First-principles data

We ran transition-state theory on r2SCAN+rVV10 on the reaction O-H* + HBpin → O-B(pin)* + H2 (HBpin = pinacolborane) on amorphous SiO<sub>2</sub> surface bearing 4.1 OH groups per nm² (1.45 nm² cell, gas at 10 Pa) (remark: this method missed its lab check on sticking probabilities; one patch of a glass that a learned potential made; the slab has a lower form) and found that its log10 of the net rate per site in s⁻¹ at 150 °C, for this reaction in the absence of competing ones is -3.9, its log10 of the net rate per site in s⁻¹ at 250 °C, for this reaction in the absence of competing ones is -3.5, its log10 of the net rate per site in s⁻¹ at 350 °C, for this reaction in the absence of competing ones is -3.3 and its log10 of the net rate per site in s⁻¹ at 450 °C, for this reaction in the absence of competing ones is -3.1.

We ran transition-state theory on optB88-vdW//r2SCAN+rVV10 on the reaction MeSO3H → O3SMe* + H* (by O-H scission, opening one of the surface's Si-N bonds; MeSO3H = methanesulfonic acid) on amorphous Si3N4 with 4.3 NH2 and 4.3 NH per nm² (1.16 nm² cell, gas at 10 Pa) (remark: r2SCAN+rVV10 missed its lab check on sticking probabilities; a higher saddle may lie on the way; its edge-sharing tetrahedra may be unusually reactive; one patch of a glass that a learned potential made; the product can fall back, so it assumes a further step that takes 1 s; the slab has a lower form; with estimated vibrations) and found that its log10 of the net rate per site in s⁻¹ at 150 °C, for this reaction in the absence of competing ones is 1.6, its log10 of the net rate per site in s⁻¹ at 250 °C, for this reaction in the absence of competing ones is -1.2, its log10 of the net rate per site in s⁻¹ at 350 °C, for this reaction in the absence of competing ones is -3.2 and its log10 of the net rate per site in s⁻¹ at 450 °C, for this reaction in the absence of competing ones is -4.7.